First-principles data

PBEsol gives CaCN₂ (calcium cyanamide) (R3̄m, No. 166) an a of 3.657 Å, a unit-cell parameter c of 14.77 Å, a ρ of 2.333 g/cc, an average nearest-neighbor distance of 1.536 Å, a distance from carbon to the closest atom in its first coordination shell of 1.235 Å and a maximum first-shell bond length around carbon of 1.235 Å. In experiments on it, a = 3.68, c = 14.88 Å (F5_1 type) and the density is 2.29 g/cm³ (given as specific gravity).